Simulation summary

According to RPBE, a single W adatom on Ta(110) with 0.25 ML Mo substituted into the top layer (remark: the same calculation in r2SCAN+rVV10 missed its lab check on metal adatoms; the added element's arrangement is assumed) has an energy of adsorption from the free atom (negative for stable adsorption) of -6.255 eV.
At the rev-vdW-DF2 level, an adsorbed Os monomer on clean α-Al₂O₃(0001) (remark: the same calculation in r2SCAN+rVV10 missed its lab check on metal adatoms) shows an energy of adsorption from the free atom (negative for stable adsorption) of -1.946 eV.
At the PBEsol level, one Au atom adsorbed on the Ir(111) slab with an applied equibiaxial tensile strain of 1.5% (remark: the same calculation in r2SCAN+rVV10 missed its lab check on metal adatoms) shows an energy of adsorption from the free atom (negative for stable adsorption) of -3.423 eV.
At the HSE06+D3(BJ)//r2SCAN+rVV10 level, In on C(111) diamond fully capped with H (one per top C atom), single-adatom limit (remark: the same calculation in r2SCAN+rVV10 missed its lab check on metal adatoms) shows an energy of adsorption from the free atom (negative for stable adsorption) of -0.444 eV.
At the RPBE level, a single W adatom on Cu(100) with 0.25 ML Ge substituted into the top layer (remark: the same calculation in r2SCAN+rVV10 missed its lab check on metal adatoms; the adatom is metastable, as it's lower once it enters or rearranges the surface; functionals disagree on its spin; the added element's arrangement is assumed) shows an energy of adsorption from the free atom (negative for stable adsorption) of -2.915 eV.
At the r2SCAN+rVV10 level, an isolated Al atom on F–Si(111) with one F bonded to every outermost Si atom (remark: this method missed its lab check on metal adatoms; may depend on the cell and k-mesh; an idealized termination) shows an energy of adsorption from the free atom (negative for stable adsorption) of -1.550 eV.
At the rev-vdW-DF2 level, a single Ge adatom on bare β-Mo2N(001) (remark: not checked against measurements) shows an energy of adsorption from the free atom (negative for stable adsorption) of -4.975 eV.
At the r2SCAN+rVV10 level, In/GaN(101̄0) (single adatom, bare surface) (remark: this method missed its lab check on metal adatoms) shows an energy of adsorption from the free atom (negative for stable adsorption) of -2.321 eV.
According to RPBE, a single Rh adatom on Nb(110) (remark: the same calculation in r2SCAN+rVV10 missed its lab check on metal adatoms) has an energy of adsorption from the free atom (negative for stable adsorption) of -5.631 eV.
At the PBEsol level, an isolated Na adatom on H-terminated Ge(100)-(2×1) (one H per dimer atom) (remark: the same calculation in r2SCAN+rVV10 missed its lab check on metal adatoms; it lies within the top layers, so is no ordinary adatom) shows an energy of adsorption from the free atom (negative for stable adsorption) of -1.199 eV.
According to r2SCAN+rVV10, Os_1 on Pt(111) (remark: this method missed its lab check on metal adatoms; the program warned about an electronic state) has an energy of adsorption from the free atom (negative for stable adsorption) of -5.530 eV.
According to RPBE, Fe_1 on Zn(0001) (remark: the same calculation in r2SCAN+rVV10 missed its lab check on metal adatoms) has an energy of adsorption from the free atom (negative for stable adsorption) of -1.779 eV.